Within DFT-r2SCAN, a neutral Au-on-Sn antisite in Pt6AuSn [P4/mmm] (32-atom cell) is found to have an average outward displacement of the defect's nearest neighbors of 0.013 Å and a maximum atomic displacement in the host lattice of 0.024 Å.